* monoclinic NpPb$_{2}$Ag$_{2}$O$_{6}$ (C2/m): r²SCAN sizes of spin moments (with spin-orbit coupling, Np) 0.80 μB, net spin moment (with spin-orbit coupling) 0.93 μB per formula unit
* rhombohedral VPu$_{3}$Na$_{4}$S$_{8}$ (R$\bar{3}$m): r²SCAN sizes of spin moments (with spin-orbit coupling, Pu) 4.37 μB, sizes of spin moments (with spin-orbit coupling, V) 2.38 μB, net spin moment (with spin-orbit coupling) 16.56 μB per formula unit
* HfZr3Co4 (Pmmm): r²SCAN sizes of spin moments (with spin-orbit coupling, Hf) 0.20 μB, sizes of spin moments (with spin-orbit coupling, Zr) 0.22 μB, sizes of spin moments (with spin-orbit coupling, Co) 1.49 μB, net spin moment (with spin-orbit coupling) 3.94 μB per formula unit
* monoclinic TaTi$_{2}$O$_{6}$ (C2/m): r2SCAN+U sizes of spin moments (with spin-orbit coupling, Ti) 0.34 μB
* tetragonal AgBa$_{7}$Sb$_{2}$O$_{2}$ (I4/mmm): r2SCAN+rVV10 sizes of spin moments (with spin-orbit coupling, Ag) 0.33 μB
* orthorhombic W$_{4}$VO$_{12}$ (Fmmm): r2SCAN+U sizes of spin moments (with spin-orbit coupling, V) 1.83 μB
* monoclinic RhTi$_{4}$Hf (C2/m): r²SCAN sizes of spin moments (with spin-orbit coupling, Ti) 0.28 μB
* A-site-ordered perovskite Cr$_{4}$Cu$_{3}$BiO$_{12}$: r2SCAN+U sizes of spin moments (with spin-orbit coupling, Cu) 0.65 μB, sizes of spin moments (with spin-orbit coupling, Cr) 2.00 μB, net spin moment (with spin-orbit coupling) 6.00 μB per formula unit
* trigonal Pt$_{2}$CeBaAs$_{2}$ (P$\bar{3}$m1): r²SCAN sizes of spin moments (with spin-orbit coupling, Ce) 0.81 μB, net spin moment (with spin-orbit coupling) 0.76 μB per formula unit
* K2FeTeO6 (R-3m): r2SCAN+U sizes of spin moments (with spin-orbit coupling, Fe) 3.74 μB, sizes of spin moments (with spin-orbit coupling, O) 0.12 μB
* trigonal UCaKBr$_{6}$ (P$\bar{3}$1c): r2SCAN+U sizes of spin moments (with spin-orbit coupling, U) 2.68 μB, net spin moment (with spin-orbit coupling) 2.90 μB per formula unit
* MnAuS2 (R-3m): r²SCAN sizes of spin moments (with spin-orbit coupling, Mn) 3.84 μB, net spin moment (with spin-orbit coupling) 4.00 μB per formula unit
* trigonal IrRhNiO$_{6}$ (P$\bar{3}$1c): r2SCAN+U sizes of spin moments (with spin-orbit coupling, Ni) 1.61 μB, sizes of spin moments (with spin-orbit coupling, Rh) 0.55 μB, sizes of spin moments (with spin-orbit coupling, Ir) 0.81 μB, sizes of spin moments (with spin-orbit coupling, O) 0.25 μB, net spin moment (with spin-orbit coupling) 1.78 μB per formula unit
* rhombohedral U$_{3}$PaRb$_{4}$S$_{8}$ (R$\bar{3}$m): r2SCAN+rVV10 sizes of spin moments (with spin-orbit coupling, Pa) 1.05 μB, sizes of spin moments (with spin-orbit coupling, U) 2.38 μB
* Co2PtAl3 (P4/mmm): r²SCAN sizes of spin moments (with spin-orbit coupling, Co) 0.93 μB
* monoclinic IrLaSr$_{2}$O$_{6}$ (C2/m): r²SCAN sizes of spin moments (with spin-orbit coupling, Ir) 0.74 μB
* rhombohedral Sn$_{3}$MnBr$_{8}$ (R$\bar{3}$m): r2SCAN+U+rVV10 sizes of spin moments (with spin-orbit coupling, Mn) 4.58 μB
* Tl2CrCl6 (Fm-3m): r2SCAN+U+rVV10 sizes of spin moments (with spin-orbit coupling, Cr) 2.45 μB, net spin moment (with spin-orbit coupling) 2.00 μB per formula unit
* AmGeNaO4 (Pnma, No. 62): r²SCAN sizes of spin moments (with spin-orbit coupling, Am) 5.17 μB, net spin moment (with spin-orbit coupling) 5.83 μB per formula unit
* orthorhombic MnTlCl$_{3}$ (Pnma): r2SCAN+U sizes of spin moments (with spin-orbit coupling, Mn) 4.47 μB
* monoclinic UCuNaSe$_{4}$ (P2$_{1}$/m): r²SCAN sizes of spin moments (with spin-orbit coupling, U) 1.57 μB
* RbAgAuCl6 (P1): r2SCAN+rVV10 sizes of spin moments (with spin-orbit coupling, Ag) 0.35 μB
* cubic GaRhCoHf (F$\bar{4}$3m): r²SCAN sizes of spin moments (with spin-orbit coupling, Co) 1.41 μB
* Li3OsBr8 (C222): r2SCAN+rVV10 sizes of spin moments (with spin-orbit coupling, Os) 1.50 μB
* monoclinic HgRb$_{2}$F$_{5}$ (C2/c): r²SCAN sizes of spin moments (with spin-orbit coupling, Hg) 0.34 μB
* monoclinic V$_{2}$CrTe$_{4}$ (C2/m): r²SCAN sizes of spin moments (with spin-orbit coupling, Cr) 3.52 μB, sizes of spin moments (with spin-orbit coupling, V) 2.24 μB, sizes of spin moments (with spin-orbit coupling, Te) 0.17 μB, net spin moment (with spin-orbit coupling) 8.06 μB per formula unit
* cubic InRhCoHf (F$\bar{4}$3m): r²SCAN sizes of spin moments (with spin-orbit coupling, Co) 1.52 μB
* rhombohedral OsNiLa$_{2}$O$_{6}$ (R$\bar{3}$): r2SCAN+U sizes of spin moments (with spin-orbit coupling, Ni) 1.66 μB, sizes of spin moments (with spin-orbit coupling, Os) 0.91 μB, net spin moment (with spin-orbit coupling) 0.06 μB per formula unit
* cubic VTa$_{3}$Sr$_{4}$O$_{12}$ (Im$\bar{3}$m): r2SCAN+U sizes of spin moments (with spin-orbit coupling, V) 1.91 μB, net spin moment (with spin-orbit coupling) 2.03 μB per formula unit
* triclinic EuCsTe$_{3}$O$_{8}$ (P$\bar{1}$): r²SCAN sizes of spin moments (with spin-orbit coupling, Eu) 5.94 μB, net spin moment (with spin-orbit coupling) 5.98 μB per formula unit
* Tl2HgPdF6 (Fm-3m): r²SCAN sizes of spin moments (with spin-orbit coupling, Pd) 1.29 μB
* triclinic NpAg$_{2}$KBr$_{8}$ (P$\bar{1}$): r2SCAN+rVV10 sizes of spin moments (with spin-orbit coupling, Np) 2.81 μB